V_O defect in the interface region of SiO2 on GaN(1-100) (z = 4.3 Å into a-SiO2 (z = 0 at interface 2), bonding neighbors: 2 Si) was studied in TASK (remark: one site in one model; shallow levels aren't counted), where its stable charge state at the VBM of GaN equals 2 e and its stable charge state at the CBM of GaN equals 0.00 e. Within TASK, an N dangling bond (backed by two Si) near the interface of Si3N4 on the polar faces of GaN (3.3 Å into the amorphous Si3N4 from interface 1, the Ga face, (0001), of GaN against Si3N4) (remark: one site in one model; shallow levels aren't counted; the defect moves or rebonds away from this site) is found to have a stable charge state at the VBM of GaN of 0.00 e and a stable charge state at the CBM of GaN of -1 e. interstitial O near the Al2O3/GaN(0001) interface (3.1 Å into the amorphous Al2O3 from interface 1, the Ga face, (0001), of GaN against Al2O3, bonded to 2 Al + 1 O at charge 0, bonded to 3 Al at charge -2) was studied in HISS (remark: one site in one model; shallow levels aren't counted), where its stable charge state at the VBM of GaN equals 0.00 e and its stable charge state at the CBM of GaN equals -2 e.